DFT results

* short-circuited TiB₂/wz-Zn₀.₆₇Mg₀.₃₃O/TiB₂ heterostructure (Ti-terminated electrodes, all layers (0001)-oriented), 8 cation layers, chemically ordered alloy with zigzag chains of the minority cation, AlB₂-structured TiB₂ strained to fit the film, single ferroelectric domain: PBEsol with a finer k-mesh on r²SCAN+rVV10 geometries (remark: the same calculation in r2SCAN+rVV10 missed its lab check; the electrode is strained by up to 7.3%; an interface reacted; carriers spilled into the film in r2SCAN+rVV10, so barriers and fields reflect a pinned band edge, not the interface; includes any change in the interface's bonding) ΔΦ_B for electrons (P away from electrode − P toward electrode) -1.40 eV
* clean monoclinic HfO₂(001) surface, Cl atom (in Cl4Ta; bonded to Ta; one of 2 alike) of reacted TaCl5 (split into Cl4Ta (on Hf and O) and Cl (on Hf)), 0.95 nm⁻² coverage: PBEsol ΔSCF on r²SCAN+rVV10 geometries (remark: its lab check passed, but had no case like this; the surface is metastable, as it has a lower form; other products may be lower) Cl 2p3/2 core ionization energy (relative to the vacuum level of the surface with no adsorbate, calibrated using one experimental peak) 203.99 eV
* a-In-Zn-O (cation ratio In:Zn = 1:5), O atom (bonded to 1 In and 3 Zn; 2.90 Å from the defect) at an O vacancy (charge +2; the missing O was bonded to 1 In and 3 Zn; nearest metals Zn at 1.7 Å, Zn at 1.9 Å, Zn at 2.5 Å, In at 2.7 Å and Zn at 3.3 Å): LAK on r²SCAN geometries (remark: such values missed their lab check; a learned potential made the glass; includes a lasting rearrangement of the glass; the sign means little, as η is near 1) oxygen-17 quadrupolar coupling C_Q 1.85 MHz
* rhombohedral Bi₂Te₃ [R3̄m], Br-for-Te substitution, Wyckoff 3a site, 6-fold coordinated by Bi, mean neighbour distance 3.27 Å: r²SCAN+rVV10 with HSE06 band edges (remark: this method missed its lab check) highest stable charge state 1 e, lower limit of the stable charge states 0.00 e
* Si_3≡C• defect near the interface of SiO₂ on the polar faces of 4H-SiC, 0.8 Å into the 4H-SiC from interface 2, the C face, (000-1), of 4H-SiC against SiO2, total charge 0, reaction: C-H + NH3 → C-NH2 + H2: HSE06 + transition-state theory with a kT/h prefactor (remark: one path at one site in one model; an end point may not be fully relaxed; not checked against measurements) decadic logarithm of the forward rate constant in 1/s, corrected for zero-point energy, at 125 °C -47.7, decadic logarithm of the forward rate constant in 1/s, corrected for zero-point energy, at 400 °C -22.7, base-10 logarithm of the reverse rate constant (s⁻¹) including zero-point energy at 125 °C -29.8, base-10 logarithm of the reverse rate constant (s⁻¹) including zero-point energy at 400 °C -12.1
* luzonite Ga₀.₇₅Al₀.₂₅As, C interstitial, ordered alloy: DD-RSH-CAM (remark: a lower state may be missing; this method missed its lab check on levels) zero-phonon line for hole capture in charge state -1 1.09 eV, Franck–Condon shift for hole capture at charge -1 0.35 eV, mean energy of the phonons coupled to hole capture by a centre of charge -1 38 meV, Huang–Rhys factor S (lower bound, hole capture, q = -1) 9.4, crossing-point barrier for nonradiative multiphonon hole capture by the center in charge state -1 0.38 eV, free-to-bound emission peak (radiative hole capture, initial q = -1) 0.73 eV
* B1 MgO, complex of a Li-for-Mg substitution and a Ga-for-Mg substitution, charge +1, spin 1/2, about Cs symmetry, nucleus: Li with 6 O at 1.96 to 2.31 Å, part of the defect, 2.31 Å from the atom with the most spin: r²SCAN on HSE06 geometries (remark: HSE06, which gave the structure, may spread the hole too far) isotropic hyperfine constant a(⁷Li) -3.17 MHz, ⁷Li dipolar hyperfine coupling T (A∥ = a_iso + 2T) 1.14 MHz, nuclear quadrupole coupling constant of lithium-7 -0.03 MHz, net spin within the atom's Voronoi cell 0.000 electrons
* monoclinic ZrO2 [P21/c], Sr on Zr's site next to Ta on Zr's site, charge -2, spin 1/2, about C1 symmetry, nucleus: Sr with 7 O at 2.29 to 2.48 Å, part of the defect, 3.36 Å from the atom with the most spin: PBEsol on HSE06 geometries electric quadrupole coupling constant of strontium-87 39.3 MHz, net spin within the atom's Voronoi cell 0.001 electrons
* CCHCH₂CHCCH₂CH₂CO* dissociation to CCHCH₂CHCCHCH₂CO* + H* at the (111) surface of platinum: harmonic transition-state theory on rev-vdW-DF2 (remark: this method missed its lab check on barriers) log10 of the forward rate coefficient in s⁻¹ at 200 °C 3.9, log10 of the forward rate coefficient in s⁻¹ at 300 °C 5.6, log10 of the forward rate coefficient in s⁻¹ at 400 °C 6.7, 300 °C reverse rate constant per site at unit coverages, log10(k/s⁻¹) 4.2
* Hf₀.₇₅Zr₀.₂₅O₂:Ti (Pca2₁, Ti on 6.25% of cation sites), cell and ions relaxed to zero stress, single Hf₂₃Zr₇Ti₂O₆₄ SQS cell: r²SCAN (remark: not checked against measurements) average high-frequency dielectric constant ε_∞ 4.91
* bare tetragonal SrTiO3(001), TiO2-ended, ordered monolayer of the amine C10H6F17N (R-NH2 → RNH2*, R = 1H,1H,2H,2H-perfluorodecyl), 1.65 molecules per nm², 1 per cell: rev-vdW-DF2 (remark: this kind of calculation missed its lab check) monolayer thickness d between the uppermost atoms of the uncoated substrate and of the molecules, neglecting H 8.4 angstrom
* F on O's site in amorphous In-Zn oxide (In:Zn = 2:1), at an O site originally bonded to In at 2.07 Å, In at 2.15 Å, In at 2.23 Å, In at 2.52 Å: HISS (remark: a learned potential made the glass; not checked against measurements; one site in one model) Fermi level, counted upwards from the conduction band minimum, at which the ion takes two electrons and parts into a neutral O vacancy and a distant ion (charge +1) 0.19 eV